PtSb on Si(001) by r²SCAN with HSE06 band edges (remark: this method failed its lab check) => n-type Schottky barrier height 0.75 eV, p-type Schottky barrier height 0.37 eV
Ba0.5Sr0.5HfO3/PbSnO3, pseudomorphic on PbHf0.75Sn0.25O3(001) by a dielectric-dependent hybrid with spin–orbit coupling (remark: this method failed a lab check: barrier for electrons) => barrier height for electrons going from Ba0.5Sr0.5HfO3 to PbSnO3 -2.116 eV
Pn-3m Cu2O(111) on Pnma SrZnO2(001) by r²SCAN+rVV10 with HSE06 band edges => barrier height for holes going from Cu2O to SrZnO2 1.81 eV, barrier height for electrons going from SrZnO2 to Cu2O -0.09 eV
Ni(001) bonded to Ta2O5(111) by r²SCAN+rVV10 with HSE06 band edges => n-type Schottky barrier height 1.07 eV
Fm-3m ZrO2(110) on P-4m2 InGaSb2(112) [zincblende (110)] by r²SCAN+rVV10 => work of separation per unit area 0.92 J m⁻², minimum atom–atom distance between film and substrate 1.82 Å, interfacial dipole energy -1.46 eV
SnSe2 on ZrSe3 by r²SCAN+rVV10 with HSE06 band edges => barrier height for electrons going from ZrSe3 to SnSe2 -0.442 eV
GaN channel with an amorphous Zr0.9Zn0.1O1.9 dielectric by r²SCAN with hybrid band edges (remark: a learned potential made the glass; this method failed a lab check: barrier for electrons) => ΔEc (Zr0.9Zn0.1O1.9 minus GaN) 1.322 eV
ZrC(100) contact to monolayer SnSe2 by r²SCAN+rVV10 => work of separation without relaxation 0.902 J m⁻², equilibrium interlayer distance deq 2.839 Å, contact work function 4.109 eV, E_vac(with sheet) − E_vac(without sheet) 0.932 eV